DFT results

Q: What does LAK + Boltzmann transport with a constant relaxation time give for Ca2InPd2 [C2/c] (structure optimized with r2SCAN, axes chosen so that a > c > b) (remark: the same calculation in r2SCAN missed its lab check on Hall coefficients for a constant mean free path; the mean Hall coefficient's sign depends on the scattering that is assumed)?
A: The direction-averaged ordinary low-field Hall coefficient RH at 295 K (negative for electrons) is -2.99 ×10⁻¹⁰ m³/C.

Q: What does r2SCAN + Boltzmann transport with a constant mean free path give for rutile-type O2Os (at the r2SCAN equilibrium geometry) (remark: this method missed its lab check; a component's sign depends on the scattering that is assumed)?
A: The low-field Hall coefficient R0 for H ∥ a at T = 295 K is 4.74 ×10⁻¹⁰ m³/C, the low-field ordinary Hall coefficient RH at 295 K for B ∥ c is 2.99 ×10⁻¹⁰ m³/C and the direction-averaged ordinary low-field Hall coefficient RH at 295 K (negative for electrons) is 4.16 ×10⁻¹⁰ m³/C.

Q: What does PBEsol + Boltzmann transport with a constant mean free path give for BPd4Sr [Pnma] (DFT-r2SCAN optimised structure, b0 < a0 < c0) (remark: the same calculation in r2SCAN missed its lab check; the mean Hall coefficient's sign depends on the scattering that is assumed; so anisotropic that a polycrystal's value can lie far from the mean)?
A: The low-field Hall coefficient R0 for H ∥ a at T = 295 K is 9.25 ×10⁻¹⁰ m³/C, the initial slope dρ_H/dB of the ordinary Hall resistivity for B ∥ b at 295 K (negative if electron-like) is -0.909 ×10⁻¹⁰ m³/C, the low-field ordinary Hall coefficient RH at 295 K for B ∥ c is -6.76 ×10⁻¹⁰ m³/C and the direction-averaged ordinary low-field Hall coefficient RH at 295 K (negative for electrons) is 0.528 ×10⁻¹⁰ m³/C.

Q: What does r2SCAN+SOC + Boltzmann transport with a constant mean free path give for HgPt [P4/mmm] (at the r2SCAN equilibrium geometry) (remark: the same calculation in r2SCAN missed its lab check; the mean Hall coefficient's sign depends on the scattering that is assumed)?
A: The low-field Hall coefficient R0 for H ∥ a at T = 295 K is -0.285 ×10⁻¹⁰ m³/C, the low-field ordinary Hall coefficient RH at 295 K for B ∥ c is 1.84 ×10⁻¹⁰ m³/C and the direction-averaged ordinary low-field Hall coefficient RH at 295 K (negative for electrons) is 0.423 ×10⁻¹⁰ m³/C.

Q: What does r2SCAN+SOC + Boltzmann transport with a constant mean free path give for La3AlC [Pm-3m] (r2SCAN structure) (remark: the same calculation in r2SCAN missed its lab check)?
A: The low-field Hall coefficient R0 at T = 295 K is 6.53 ×10⁻¹⁰ m³/C.

Q: What does PBEsol + Boltzmann transport with a constant mean free path give for Ba5Ga5Pb [P-6m2] (at the r2SCAN equilibrium geometry) (remark: the same calculation in r2SCAN missed its lab check; may not be converged)?
A: The low-field Hall coefficient R0 for H ∥ a at T = 295 K is 18.9 ×10⁻¹⁰ m³/C, the low-field ordinary Hall coefficient RH at 295 K for B ∥ c is -5.22 ×10⁻¹⁰ m³/C and the direction-averaged ordinary low-field Hall coefficient RH at 295 K (negative for electrons) is 10.9 ×10⁻¹⁰ m³/C.

Task: estimate the r2SCAN + Boltzmann transport with a constant relaxation time result for L12 GaPt3 [Pm-3m] (at the r2SCAN equilibrium geometry) (remark: this method missed its lab check on Hall coefficients for a constant mean free path; the lattice has imaginary phonons at 295 K in one or more functionals).
Answer: low-field Hall coefficient R0 at T = 295 K 0.924 ×10⁻¹⁰ m³/C

Q: What does r2SCAN+SOC + Boltzmann transport with a constant relaxation time give for half-Heusler HfRuSb (at the r2SCAN equilibrium geometry) (remark: the same calculation in r2SCAN missed its lab check on Hall coefficients for a constant mean free path)?
A: The low-field Hall coefficient R0 at T = 295 K is 2.44 ×10⁻¹⁰ m³/C.

Q: What does PBEsol + Boltzmann transport with a constant relaxation time give for GeNiTi [Pnma] (DFT-r2SCAN optimised structure, b0 < a0 < c0) (remark: the same calculation in r2SCAN missed its lab check on Hall coefficients for a constant mean free path; so anisotropic that a polycrystal's value can lie far from the mean)?
A: The low-field Hall coefficient R0 for H ∥ a at T = 295 K is -137 ×10⁻¹⁰ m³/C, the initial slope dρ_H/dB of the ordinary Hall resistivity for B ∥ b at 295 K (negative if electron-like) is 43.8 ×10⁻¹⁰ m³/C, the low-field ordinary Hall coefficient RH at 295 K for B ∥ c is 40.6 ×10⁻¹⁰ m³/C and the direction-averaged ordinary low-field Hall coefficient RH at 295 K (negative for electrons) is -17.6 ×10⁻¹⁰ m³/C.

Task: estimate the r2SCAN+SOC + Boltzmann transport with a constant mean free path result for monoclinic C5Nb6 [C2/m] (crystal structure from r2SCAN, cell edges c, a, b in order of increasing length) (remark: the same calculation in r2SCAN missed its lab check).
Answer: direction-averaged ordinary low-field Hall coefficient RH at 295 K (negative for electrons) -2.82 ×10⁻¹⁰ m³/C

Q: What does LAK + Boltzmann transport with a constant relaxation time give for beta-HTa2 (r2SCAN-optimized geometry with lattice parameters a < b < c) (remark: the same calculation in r2SCAN missed its lab check on Hall coefficients for a constant mean free path)?
A: The low-field Hall coefficient R0 for H ∥ a at T = 295 K is 1.32 ×10⁻¹⁰ m³/C, the initial slope dρ_H/dB of the ordinary Hall resistivity for B ∥ b at 295 K (negative if electron-like) is 0.712 ×10⁻¹⁰ m³/C, the low-field ordinary Hall coefficient RH at 295 K for B ∥ c is 0.041 ×10⁻¹⁰ m³/C and the direction-averaged ordinary low-field Hall coefficient RH at 295 K (negative for electrons) is 0.692 ×10⁻¹⁰ m³/C.

Q: What does PBEsol + Boltzmann transport with a constant mean free path give for AlLa [Cmcm] (DFT structure at the r2SCAN level, a axis longest and c shortest) (remark: the same calculation in r2SCAN missed its lab check; so anisotropic that a polycrystal's value can lie far from the mean)?
A: The low-field Hall coefficient R0 for H ∥ a at T = 295 K is -9.77 ×10⁻¹⁰ m³/C, the initial slope dρ_H/dB of the ordinary Hall resistivity for B ∥ b at 295 K (negative if electron-like) is 10.5 ×10⁻¹⁰ m³/C, the low-field ordinary Hall coefficient RH at 295 K for B ∥ c is -8.43 ×10⁻¹⁰ m³/C and the direction-averaged ordinary low-field Hall coefficient RH at 295 K (negative for electrons) is -2.56 ×10⁻¹⁰ m³/C.

Q: What does LAK + Boltzmann transport with a constant relaxation time give for In2IrSr [Cmcm] (r2SCAN-relaxed structure, a < c < b) (remark: the same calculation in r2SCAN missed its lab check on Hall coefficients for a constant mean free path; the mean Hall coefficient's sign depends on the scattering that is assumed; so anisotropic that a polycrystal's value can lie far from the mean)?
A: The low-field Hall coefficient R0 for H ∥ a at T = 295 K is -1.33 ×10⁻¹⁰ m³/C, the initial slope dρ_H/dB of the ordinary Hall resistivity for B ∥ b at 295 K (negative if electron-like) is 1.79 ×10⁻¹⁰ m³/C, the low-field ordinary Hall coefficient RH at 295 K for B ∥ c is 1.47 ×10⁻¹⁰ m³/C and the direction-averaged ordinary low-field Hall coefficient RH at 295 K (negative for electrons) is 0.645 ×10⁻¹⁰ m³/C.

Q: What does HSE06 + Boltzmann transport with a constant mean free path give for IrSiTa [Pnma] (DFT-r2SCAN optimised structure, b0 < a0 < c0) (remark: the same calculation in r2SCAN missed its lab check; a component's sign depends on the scattering that is assumed)?
A: The low-field Hall coefficient R0 for H ∥ a at T = 295 K is -2.91 ×10⁻¹⁰ m³/C, the initial slope dρ_H/dB of the ordinary Hall resistivity for B ∥ b at 295 K (negative if electron-like) is 4.97 ×10⁻¹⁰ m³/C, the low-field ordinary Hall coefficient RH at 295 K for B ∥ c is -13.2 ×10⁻¹⁰ m³/C and the direction-averaged ordinary low-field Hall coefficient RH at 295 K (negative for electrons) is -3.70 ×10⁻¹⁰ m³/C.

Task: estimate the PBEsol + Boltzmann transport with a constant relaxation time result for CaIn4Rh [Pmma] (structure optimized with r2SCAN, axes chosen so that a > c > b) (remark: the same calculation in r2SCAN missed its lab check on Hall coefficients for a constant mean free path).
Answer: low-field Hall coefficient R0 for H ∥ a at T = 295 K 8.01 ×10⁻¹⁰ m³/C, initial slope dρ_H/dB of the ordinary Hall resistivity for B ∥ b at 295 K (negative if electron-like) 11.0 ×10⁻¹⁰ m³/C, low-field ordinary Hall coefficient RH at 295 K for B ∥ c 7.14 ×10⁻¹⁰ m³/C and direction-averaged ordinary low-field Hall coefficient RH at 295 K (negative for electrons) 8.71 ×10⁻¹⁰ m³/C

Task: estimate the HSE06 + Boltzmann transport with a constant mean free path result for ZrCuSn [Pnma] (r2SCAN structure, axes b < a < c) (remark: the same calculation in r2SCAN missed its lab check; so anisotropic that a polycrystal's value can lie far from the mean).
Answer: low-field Hall coefficient R0 for H ∥ a at T = 295 K 16.1 ×10⁻¹⁰ m³/C, initial slope dρ_H/dB of the ordinary Hall resistivity for B ∥ b at 295 K (negative if electron-like) 4.83 ×10⁻¹⁰ m³/C, low-field ordinary Hall coefficient RH at 295 K for B ∥ c -2.44 ×10⁻¹⁰ m³/C and direction-averaged ordinary low-field Hall coefficient RH at 295 K (negative for electrons) 6.16 ×10⁻¹⁰ m³/C